Task: estimate the r²SCAN result for In2AlN3 (P3m1) (-1.5% uniaxial strain along [0001]).
Answer: mean transverse strain 0.383 %

Q: What does HSE give for rhombohedral ordered Cd0.75Hg0.25Te (R3m) ([1-100] axis strained uniaxially by +2.25%)?
A: The mean transverse strain is -0.715 %.

Q: What does r²SCAN give for PtNiCuAl3 (P3m1) (-2.4% uniaxial strain along [1-100])?
A: The mean transverse strain is 0.837 %.

Task: estimate the r²SCAN result for hexagonal InS2Ta (P-6m2) ([0001] axis strained uniaxially by +2.4%).
Answer: mean transverse strain -0.013 %

Task: estimate the HSE result for wurtzite InP (P63mc) (-2.4% uniaxial strain along [11-20]).
Answer: mean transverse strain 0.630 %

Q: What does r²SCAN give for trigonal GeIKO6 (P312) ([1-100] axis strained uniaxially by +2.4%)?
A: The mean transverse strain is -0.759 %.

Q: What does r²SCAN give for tetragonal At2Cl2Cs2Pb (I4/mmm) ([110] axis strained uniaxially by +2%)?
A: The mean transverse strain is -0.563 %.

Q: What does r²SCAN give for Ta4CoSi (I422) (+0.8% uniaxial strain along [110])?
A: The mean transverse strain is -0.219 %.

Task: estimate the r²SCAN result for trigonal HfO6Sn2 (P-31m) ([0001] axis strained uniaxially by -1.2%).
Answer: mean transverse strain 0.344 %

Task: estimate the r²SCAN result for Au ([111] axis strained uniaxially by +0.75%) (remark: doubtful: the k-mesh, or the interpolation on it, may be too coarse).
Answer: mean transverse strain -0.373 %

Q: What does r²SCAN give for rhombohedral C3Si5 (R3m) ([0001] axis strained uniaxially by +2%)?
A: The mean transverse strain is -0.332 %.

Task: estimate the r²SCAN result for tetragonal Si5Sn (I-4m2) ([110] axis strained uniaxially by +1.2%).
Answer: mean transverse strain -0.326 %

Task: estimate the r²SCAN result for tetragonal InY2Zn (P4/mmm) ([001] axis strained uniaxially by -2.4%).
Answer: mean transverse strain 0.851 %

Q: What does r²SCAN give for rhombohedral ordered Ba0.5Sr0.5SeO3 (R-3) ([1-100] axis strained uniaxially by +0.5%)?
A: The mean transverse strain is -0.226 %.

Q: What does r²SCAN+rVV10 give for Hf3Pt2SSe9 (P3m1) (+1% uniaxial strain along [1-100])?
A: The mean transverse strain is -0.266 %.

Q: What does r²SCAN give for trigonal Al6AsP3Sb2 (P3m1) ([0001] axis strained uniaxially by -0.5%)?
A: The mean transverse strain is 0.099 %.

Q: What does r²SCAN give for rhombohedral BaBiO3 (R-3) (+0.8% uniaxial strain along [0001])?
A: The mean transverse strain is -0.221 %.

Task: estimate the r²SCAN result for InAl3P2As2 (P-4m2) (+1% uniaxial strain along [110]).
Answer: mean transverse strain -0.329 %

Q: What does r²SCAN give for SnC (P42/mnm) (-0.5% uniaxial strain along [001])?
A: The mean transverse strain is 0.121 %.

Task: estimate the r²SCAN result for In4Al2P3Sb3 (P3m1) (-1.6% uniaxial strain along [11-20]).
Answer: mean transverse strain 0.441 %

Task: estimate the r²SCAN result for tetragonal AgMgNaS4Sn (I-4) ([001] axis strained uniaxially by +2.4%).
Answer: mean transverse strain -0.982 %

Q: What does r²SCAN give for trigonal Al3In3NP5 (P3m1) ([1-100] axis strained uniaxially by +1%)?
A: The mean transverse strain is -0.270 %.

Task: estimate the r²SCAN+D3(BJ) result for rhombohedral S5SeSn3 (R3) ([11-20] axis strained uniaxially by -2.25%).
Answer: mean transverse strain 0.608 %

Task: estimate the r²SCAN result for tetragonal ordered Si0.5Ge0.5 (P4_322) ([001] axis strained uniaxially by +1.2%).
Answer: mean transverse strain -0.311 %

Q: What does r²SCAN give for tetragonal ordered Fe3Al0.5Ga0.5Si2 (I4/mmm) ([001] axis strained uniaxially by +3%)?
A: The mean transverse strain is -0.745 %.

Q: What does r²SCAN give for rhombohedral ordered In0.75Ga0.25P0.75Sb0.25 (R3m) ([1-100] axis strained uniaxially by -3%)?
A: The mean transverse strain is 0.812 %.

Task: estimate the r²SCAN result for tetragonal ordered InAs0.8Sb0.2 (I-4m2) ([001] axis strained uniaxially by +1.6%).
Answer: mean transverse strain -0.552 %

Task: estimate the r²SCAN+D3(BJ) result for trigonal ordered PtSe1.2Te0.8 (P3m1) ([11-20] axis strained uniaxially by +2.25%).
Answer: mean transverse strain -0.886 %

Task: estimate the HSE result for tetragonal ordered Cd0.25Zn0.75O (P-4m2) ([001] axis strained uniaxially by +0.5%).
Answer: mean transverse strain -0.214 %

Q: What does r²SCAN+D3(BJ) give for trigonal PtSeTe (P-3m1) ([1-100] axis strained uniaxially by -2.25%)?
A: The mean transverse strain is 1.044 %.

Task: estimate the r²SCAN result for rhombohedral ordered Mg0.2Hg0.6Zn0.2Te (R3m) ([11-20] axis strained uniaxially by +2.4%).
Answer: mean transverse strain -0.798 %

Task: estimate the r²SCAN result for D022 InPd3 ([110] axis strained uniaxially by +1.5%).
Answer: mean transverse strain -0.570 %